Simulation summary

Ba2CuAl4Si3 [P-4m2] | DFT-r2SCAN | mean interband ε2 from 800 to 2500 nm 32
monoclinic SeTeTi [P2/m, monoclinic] | r2SCAN+rVV10 | mean interband ε2 from 800 to 2500 nm 18
tetragonal In2TlZr3 [P4/mmm, tetragonal] | DFT-r2SCAN | mean interband ε2 from 800 to 2500 nm 18
Zr6RhTe2 [P-62m] | DFT-r2SCAN | mean interband ε2 from 800 to 2500 nm 40
monoclinic AgAu3Cu [C2/m, monoclinic] | DFT-r2SCAN | mean interband ε2 from 800 to 2500 nm 21
orthorhombic AsBNb3 [Cmcm, orthorhombic] | DFT-r2SCAN | mean interband ε2 from 800 to 2500 nm 43
YPtIn [P-62m] | DFT-r2SCAN | mean interband ε2 from 800 to 2500 nm 22
tetragonal AlIr2TiY [I-4m2, tetragonal] | DFT-r2SCAN | mean interband ε2 from 800 to 2500 nm 35
monoclinic Ag8Au2Mg [C2/m, monoclinic] | DFT-r2SCAN | mean interband ε2 from 800 to 2500 nm 27
rhombohedral CuLa2Rh3 [R-3m, rhombohedral] | DFT-r2SCAN | mean interband ε2 from 800 to 2500 nm 38
tetragonal IrPtZnZr [I-4m2, tetragonal] | DFT-r2SCAN | mean interband ε2 from 800 to 2500 nm 14
HfZr5Zn4 [P4/mmm] | DFT-r2SCAN | mean interband ε2 from 800 to 2500 nm 36
orthorhombic B3NbNi [Cmcm, orthorhombic] | DFT-r2SCAN | mean interband ε2 from 800 to 2500 nm 41
Hf2RhPt [Pmc21] | DFT-r2SCAN | mean interband ε2 from 800 to 2500 nm 34
rhombohedral Al7Au3Nd [R-3c, rhombohedral] | DFT-r2SCAN | mean interband ε2 from 800 to 2500 nm 26
orthorhombic Au4Si [C222_1, orthorhombic] | DFT-r2SCAN | mean interband ε2 from 800 to 2500 nm 38
monoclinic Au4SnZn [P2/m, monoclinic] | DFT-r2SCAN | mean interband ε2 from 800 to 2500 nm 50
orthorhombic Pt3Sc2Si5 [Cmc2_1, orthorhombic] | DFT-r2SCAN | mean interband ε2 from 800 to 2500 nm 25
hexagonal As3BaMo3 [P6_3/m, hexagonal] | DFT-r2SCAN | mean interband ε2 from 800 to 2500 nm 11
orthorhombic Au10BaIn2 [Fmmm, orthorhombic] | DFT-r2SCAN | mean interband ε2 from 800 to 2500 nm 56
hexagonal BRh2Y [P6_222, hexagonal] | DFT-r2SCAN | mean interband ε2 from 800 to 2500 nm 36
tetragonal KO8Ru4 [I4/m, tetragonal] | DFT-r2SCAN | mean interband ε2 from 800 to 2500 nm 8.6
orthorhombic AuBa2Ge3 [Fmmm, orthorhombic] | DFT-r2SCAN | mean interband ε2 from 800 to 2500 nm 21
tetragonal Al3MgSc4 [P4/mmm, tetragonal] | DFT-r2SCAN | mean interband ε2 from 800 to 2500 nm 19